According to PBEsol+DMFT, CoNiCu$_2$ [R3m] has a largest long-lived d-shell local moment in the paramagnetic state of 0.919 Bohr magnetons, a largest equal-time local magnetic moment of any d shell of 1.628 Bohr magnetons and an effective mass enhancement of 2.264.

According to PBEsol+DMFT, Sn$_{Ti}$ (next to 3 C and 3 N) in Ti$_2$Mo$_2$CN$_3$ [P3m1] (1 of 8 replaced) has a largest long-lived d-shell local moment in the paramagnetic state of 0.185 Bohr magnetons and a largest equal-time local magnetic moment of any d shell of 1.718 Bohr magnetons.

At the PBEsol+DMFT level, Mo substituting for Ta in TaFe4Zn [F-43m] (1 in 4) shows a largest long-lived d-shell local moment in the paramagnetic state of 0.986 Bohr magnetons and a largest equal-time local magnetic moment of any d shell of 2.002 Bohr magnetons.

According to PBEsol+DMFT, CaCoO [P42/mmc] has a largest long-lived d-shell local moment in the paramagnetic state of 1.127 Bohr magnetons and a largest equal-time local magnetic moment of any d shell of 1.448 Bohr magnetons.

According to PBEsol+DMFT, the (100) surface of Fe4Co3 [I4/mmm] (4.2 Å film) has a largest long-lived d-shell local moment in the paramagnetic state of 2.800 Bohr magnetons and a largest equal-time local magnetic moment of any d shell of 2.920 Bohr magnetons.

At the PBEsol+DMFT level, Mn$_{Ta}$ in TaCo$_2$ [Fd-3m] (Mn doping level: 25%) shows a largest long-lived d-shell local moment in the paramagnetic state of 3.111 Bohr magnetons and a largest equal-time local magnetic moment of any d shell of 3.375 Bohr magnetons.

At the PBEsol+DMFT level, a (110)-oriented surface of TaMnRuGa [F-43m] (4.3 Å slab) shows a largest long-lived d-shell local moment in the paramagnetic state of 2.494 Bohr magnetons and a largest equal-time local magnetic moment of any d shell of 2.943 Bohr magnetons.

At the PBEsol+DMFT level, Cr$_{Al}$ in β-aluminium titanate (Cr doping level: 8.33%) shows a largest long-lived d-shell local moment in the paramagnetic state of 2.894 Bohr magnetons and a largest equal-time local magnetic moment of any d shell of 3.048 Bohr magnetons.

According to PBEsol+DMFT, Au$_{Ni}$ (site 1 of 2) in CaNi$_4$O$_8$ [R-3m] (1 of 8 replaced) has a largest long-lived d-shell local moment in the paramagnetic state of 1.764 Bohr magnetons and a largest equal-time local magnetic moment of any d shell of 1.835 Bohr magnetons.

According to PBEsol+DMFT, Bi$_{Mo}$ in Ti$_4$MoC$_4$N [R-3m] (1 of 4 replaced) has a largest long-lived d-shell local moment in the paramagnetic state of 0.132 Bohr magnetons and a largest equal-time local magnetic moment of any d shell of 1.741 Bohr magnetons.

At the PBEsol+DMFT level, WCo [R-3m] shows a largest long-lived d-shell local moment in the paramagnetic state of 0.420 Bohr magnetons, a largest equal-time local magnetic moment of any d shell of 1.541 Bohr magnetons and an effective mass enhancement of 1.580.

At the PBEsol+DMFT level, Pt$_{Fe}$ (12-fold site) in epsilon-Fe$_5$Al$_8$ (1 of 10 replaced) shows a largest long-lived d-shell local moment in the paramagnetic state of 1.468 Bohr magnetons and a largest equal-time local magnetic moment of any d shell of 2.121 Bohr magnetons.